Calculated properties

## MoW2Nb3 [P2/m], [001] axis strained uniaxially by +2.25%
PBEsol results
lowest optical phonon at the zone centre (negative if imaginary): 105.9 cm⁻¹

## Sc3Pt2Al [Immm]
r2SCAN results
energy of formation: -1.11 eV/atom

## Pd2LaMgSi [I-4m2]
LDA results
volume: 18.8 Å³/atom

## GaLiSeS [I212121], -1.5% (001) biaxial strain
CHGNet 0.3.0 (machine-learned potential) results
energy relative to the unstrained cell: 0.627 meV/atom
mean in-plane stress, positive in tension: -0.268 GPa

## Zn3LiPd2Y6 [I4mm], in the Y6Pd2LiAg3 lattice
r2SCAN results
density of states within about 0.4 eV of the Fermi level: 0.676 states/eV per atom

## AlGaZnS2O2 [C2], +2% (001) biaxial strain
PBEsol results
calculated band gap: 1.31 eV

## RhMo [P2/m]
r2SCAN results
density of states within about 0.2 eV of the Fermi level: 0.720 states/eV per atom

## ThSi2-type yttrium disilicide, [100] axis strained uniaxially by -3%
PET-OMat-S (machine-learned potential) results
remark: without LO-TO splitting
top optical phonon: 411 cm-1

## BiCdBaK2Sb [I212121]
r2SCAN results
remark: without LO-TO splitting
top optical phonon: 145 cm-1

## GaZnSrGe2 [I-4m2]
PBEsol results
calculated band gap: 0.00 eV

## AuCuLu10 [I4/mmm], [001] axis strained uniaxially by +2.4%
r²SCAN+SOC results
volume: 26.6 Å³/atom

## MoRuNb2 [Pmmm]
r2SCAN results
transverse speed of sound in a polycrystal: 3.029 km/s
elastic Debye temperature: 399.9 K

## CdS [I4/m]
HSE06 results
lowest optical phonon at the zone centre (negative if imaginary): 36.61 cm⁻¹

## ordered CdS0.5Te0.5 [P-4m2], [100] axis strained uniaxially by +3.6%
LDA results
energy relative to the unstrained cell: 5.140 meV/atom
uniaxial stress, positive in tension: 1.657 GPa

## Cu4YLa [F-43m]
SevenNet-0 (machine-learned potential) results
bulk modulus: 78 GPa

## magnetite (Fe3O4) [Fd-3m], +3% uniaxial strain along [001]
PBEsol results
remark: doubtful; without LO-TO splitting
top optical phonon: 621 cm-1
experiment: unstrained Fe3O4 (inverse spinel, Fd-3m): highest zone-centre phonon 664.9 cm⁻¹ (A1g Raman mode, Raman spectroscopy)

## BiAuCa2 [Fm-3m], -0.75% (001) biaxial strain
PET-OMat-S (machine-learned potential) results
lowest optical phonon at the zone centre (negative if imaginary): 41.03 cm⁻¹

## InB2P3 [P3m1]
PBEsol results
density of states within about 0.2 eV of the Fermi level: 0.233 states/eV per atom

## IrSr2H5 [I4mm], +3.6% axial strain along [001] at fixed cross-section
GW (G0W0 from HSE06) results
calculated smallest direct gap: 1.963 eV

## WCu2 [I4/mmm]
r2SCAN results
lowest optical phonon at the zone centre (negative if imaginary): 140.2 cm⁻¹

## Cd6SSe5 [P3m1]
r2SCAN results
lattice constant a: 4.310 Å
lattice constant c: 21.09 Å
density: 5.392 g/cm³
mean distance to the nearest neighbour: 2.626 Å

## CuRh4 [I4/m]
PBEsol results
volume: 13.1 Å³/atom

## Pt5ZnAl2 [Cmmm]
HSE06 results
density of states within about 0.2 eV of the Fermi level: 0.131 states/eV per atom

## RbLiHgF6 [P312]
r²SCAN+SOC results
remark: doubtful: a missing or small moment may come from starting with too little spin, or none
density of states within about 0.2 eV of the Fermi level: 1.116 states/eV per atom

## SnCuS3 [R-3]
rVV10 results
lowest optical phonon at the zone centre (negative if imaginary): 54.08 cm⁻¹

## ZrCdK2O4 [I-4]
DD-r²SCANH results
calculated smallest direct gap: 6.348 eV

## MnIrCaSi2 [I-4m2]
HSE03 results
calculated band gap: 0.00 eV

## SnNaS2 [R-3m]
PBEsol results
density of states within about 0.2 eV of the Fermi level: 0.518 states/eV per atom
mean Fermi velocity: 3.613 10⁵ m/s
Drude plasma energy (mean over directions): 3.193 eV
Drude plasma energy (in the basal plane): 3.611 eV
Drude plasma energy (along c): 2.122 eV
resistivity times mean free path, ρλ (mean over directions): 19.95 10⁻¹⁶ Ω m²

## LiNbO3-type zinc metastannate, [1-100] axis strained uniaxially by +3%
PBEsol results
remark: without LO-TO splitting
top optical phonon: 659 cm-1

## NbRb3SeTe3 [R3m], -2.4% (0001) biaxial strain
r2SCAN results
volume: 41.0 Å³/atom

## PbGe2Br6 [C2/m]
HSE06 results
calculated smallest direct gap: 4.152 eV

## BiNi4In4Sb3 [P-43m]
SOGGA results
density of states within about 0.4 eV of the Fermi level: 0.417 states/eV per atom
energy of mixing from InNiSb and InNiBi in the F-43m structure: 1.883 meV/atom